DFT results

ZnCdLa2As2O2 in P-4m2, Se_O (site 1 of 2), 1 in every 16 substituted by GW (G0W0@r²SCAN) -> calculated largest E_g near the Fermi energy 1.659 eV, calculated energy gap between occupied and unoccupied states 1.659 eV
WNbS3Se in Pm, 2D sheet, 2 layers thick by HSE06+D3(BJ) -> density of states N(E) averaged over approximately E_F ± 0.2 eV 0.310 states/eV per atom
Au4Pd3 in Immm by PBEsol -> lowest Γ-point phonon frequency excluding acoustic modes (imaginary reported as negative) 47.67 cm⁻¹
HgPbSSe in P3m1 by vdW-DF-cx (remark: doubtful: it includes the strain energy of another functional's geometry) -> enthalpy of formation -0.34 eV per atom
IrPbNaH6 in F-43m, Mn_Ir, 1 in every 4 substituted by AM05 -> substitutional energy 2.51 eV
C40 NbGe2, (0001)-oriented surface, film 13.5 angstroms in thickness by r²SCAN+SOC -> density of states N(E) averaged over approximately E_F ± 0.2 eV 0.639 states/eV per atom
ZnLaAsN in R3m, (11-20)-oriented surface, film 4.0 angstroms in thickness by mBEEF -> calculated E_g 0.00 eV
Mn2ZrB2 in I4/mmm, (100)-oriented surface, film 11.8 angstroms in thickness by HSE06 -> density of states N(E) averaged over approximately E_F ± 0.2 eV 0.321 states/eV per atom, DOS spin polarization near E_F 1.85 %, largest atomic spin magnetic moment 3.932 μB
AlCo2YC in Cmcm by r²SCAN -> density of states N(E) averaged over approximately E_F ± 0.4 eV 0.569 states/eV per atom
Y2BaO4 in Cmcm, V_O⁰ (next to 3 Y), 28-atom cell, μ_i = μ_i(pure element) by PBEsol -> E_form 6.72 eV
Cd3SbClI2 in Pm, Se_I (2-fold site), 1 in every 8 substituted by r²SCAN -> unit cell dimension a 7.636 angstrom, unit-cell edge length b 4.464 angstrom, c 7.772 angstrom, average distance from the dopant site to its 2 nearest neighbors 2.490 angstrom, ΔV_atom/V_atom -1.994 %
PbHfSr2O6 in P2_1/c, (010)-oriented surface, film 8.8 angstroms in thickness by vdW-DF-C09 -> CBM depth below vacuum 4.31 eV